HSE06-D3(BJ)//r2SCAN+rVV10 with a ωB97M-V cluster correction run on (2×1)-reconstructed Ge(100) carrying one F on every dimer atom, etch step (*Ge)2(*GeF)GeF + Br(g) → (*Ge)2GeBrF + *GeF• (Br• breaking the Ge-Ge dimer bond), 1.28 nm² cell (remark: not checked against measurements; without the halogen atom's spin-orbit coupling) finished: reaction energy (from the separated reactants to the product) = -1.95 eV
r2SCAN+rVV10 run on amorphous-phase Ta₂O₅, reaction Ta-O + HBr → Ta-Br + H-O of one molecule with one Ta-O bond, at one 2.01 Å bond picked for a low transition state, with the attacked Ta bonded to 5 O, and the leaving O to 3 Ta at angles of 100° and 141° to the bond (remark: this method missed its lab check on reaction energies; a learned potential made the glass; the search is unsure in glasses with a metal; the attacked bond doesn't fully break) finished: reaction energy (from the free gas and the empty glass, negative if favourable) = 0.36 eV
optB88-vdW//rev-vdW-DF2 run on reaction Al(acac)(CH3)* → Al(acac)* + CH3* on Al-terminated Ni2Al3(10-11), acac: acetylacetonate (remark: this method puts whole depositions too far uphill) finished: reaction energy (each species adsorbed separately) = 0.37 eV
optB88-vdW//rev-vdW-DF2 run on reaction Al(CH₃CH(CH₂)CH₃)2(Cp)* → Al(CH₃CH(CH₂)CH₃)2* + (Cp)* on Al-terminated NiAl(100) (remark: this method puts whole depositions too far uphill; a bond is so stretched that an adsorbate may be little more than its pieces; an adsorbate's ring lies on the surface, and has nearly left its metal) finished: reaction energy (each species adsorbed separately) = -0.59 eV
rev-vdW-DF2 run on reaction Zr(N(CH3)2)2* + H* → Zr(N(CH3)2)* + HN(CH3)2* on Al-terminated D023-ZrAl3(110) (remark: this method puts whole depositions too far uphill) finished: reaction energy (each species adsorbed separately) = 0.66 eV
optB88-vdW//rev-vdW-DF2 run on CHNH₂* → CNH₂* + H* on the Si-terminated Mo₅Si₃(110) surface (remark: not checked against measurements) finished: reaction energy (each species adsorbed separately) = -0.45 eV
optB88-vdW//rev-vdW-DF2 run on H abstraction from H₂O* forming OH* and H* on Mo(110) functionalized with 2.3 acac per nm², 1.75 nm² cell, acac: acetylacetonate (remark: not checked against measurements; the layer rearranges into a lower form than its reference; the layer has a lower arrangement that the search missed) finished: reaction energy (each species adsorbed separately) = -0.96 eV
RPBE//rev-vdW-DF2 run on elementary step *Hf(NH)Br₄ → *Hf(HBr)NBr₃ on the Hf/N-terminated (100) surface of HfN (remark: this method puts whole depositions too far uphill) finished: reaction energy (each species adsorbed separately) = 2.22 eV
rev-vdW-DF2 run on reaction Ti(N(CH3)2)3(Cp)* + H* → Ti(N(CH3)2)3* + CpH* on Si/Ti-terminated C54-TiSi2(131) (axes a < b < c) (remark: this method puts whole depositions too far uphill; an adsorbate's ring lies on the surface, and has nearly left its metal) finished: reaction energy (each species adsorbed separately) = -1.91 eV
r2SCAN+rVV10//rev-vdW-DF2 run on surface reaction N₂H₄(ad) → NH₂NH(ad) + H(ad) on ethylbenzene-modified Ru(101̄5) (1.8 molecules nm⁻²), 1.69 nm² cell, PhEt: ethylbenzene (remark: not checked against measurements) finished: reaction energy (each species adsorbed separately) = -0.94 eV
optB88-vdW//rev-vdW-DF2 run on dissociation of adsorbed CH₃CH₂CH₂CH₂ into adsorbed CH₃CH₂CH₂CH and H on Ir(100) (remark: not checked against measurements) finished: reaction energy (each species adsorbed separately) = -0.34 eV
RPBE//rev-vdW-DF2 run on the reaction (CH3)2NNH2* → CH3N(CH2)NH2* + H* on Ni(111) (remark: not checked against measurements) finished: reaction energy (each species adsorbed separately) = 0.12 eV
r2SCAN+rVV10 run on a-Si₃N₄ surface model with 4.3 NH₂ sites and 4.3 NH sites per nm², etch step (*N)2SiF2 + HF(g) + HF(g) → (*N)SiF3 + *NH + HF(g) (HF breaking the Si-N back bond, with a second HF as the proton's relay; once the site has reacted with 1 HF), at the Si that starts bonded to F at 1.59, F at 1.61, N at 1.73 and N at 1.75 Å, whose 1.73 Å bond breaks, 1.16 nm² cell (remark: not checked against measurements; one patch of a glass that a learned potential made; one site of one small amorphous model; the surface is metastable, as it has a lower form) finished: reaction energy (from the separated reactants to the separated products, at the best site found) = -1.44 eV
optB88-vdW//rev-vdW-DF2 run on dissociation of adsorbed CoCl₂ into adsorbed CoCl and Cl on the H-covered, Si-terminated CoSi₂(111) surface (10.8 H nm⁻²), 1.12 nm² cell (remark: this method puts whole depositions too far uphill) finished: reaction energy (each species adsorbed separately) = -0.46 eV
RPBE//r2SCAN+rVV10 run on five-coordinate site of α-AlF₃(011̄2), ligand transfer F* + AlCl(CH3)2 → Cl* + AlF(CH3)2, which hands Cl to a top Al atom (originally bonded to 5 F; already with 1 Cl in place of as many F), 1.92 nm² cell (remark: not checked against measurements; other bonds change too; the ligand ends on another atom) finished: reaction energy (from the most strongly bound state found to the separated products) = 1.57 eV
rev-vdW-DF2 on r2SCAN+rVV10 geometries run on amorphous-phase Hf₂Si₂O₅N₂, reaction Hf-O + HCl → Hf-Cl + H-O of one molecule with one Hf-O bond, mean over 3 typical bonds (remark: the same calculation in r2SCAN+rVV10 missed its lab check on reaction energies; a learned potential made the glass; the search is unsure in glasses with a metal; many such bonds gave no path; at some sites the attacked bond doesn't fully break; at some sites it includes a lasting rearrangement of the glass) finished: reaction energy (from the free gas and the empty glass, negative if favourable) = 0.29 eV